Calculated properties

formula, symmetry, case, theory, γ_surf [J/m^2]
CaMoO4 (calcium molybdate), "I41/amd, #141", "(100) slab, O termination above CaMoO2", DFT-r2SCAN, 0.40
CaNiZnSi2 (calcium nickel zinc silicide), "I-4m2, #119", "(112) slab, Si termination above CaNiZn", DFT-r2SCAN, 1.22
SrP3, C2/m, "(001) surface, ending in Sr over 3 P", DFT-r2SCAN, 0.49
KInP2O7 (potassium indium diphosphate), "P21/c, #14", "(110) slab, O termination above half a plane of K2O2 and K", DFT-r2SCAN, 0.54
ottemannite tin sesquisulfide(001) surface, -, S termination above Sn, r2SCAN+rVV10, 0.22
SrRh2As2, I4/mmm, "(103) surface, ending in Rh over As", DFT-r2SCAN, 0.69
Ag2HgGeTe2S2(100) surface, "C2, #5", Ag termination above Te, r2SCAN+rVV10, 0.35
BaMo(BO3)2(100) surface, "P-1, #2", "half a plane of O termination above B, O, half a plane of O and BaMo", r2SCAN+U, 0.77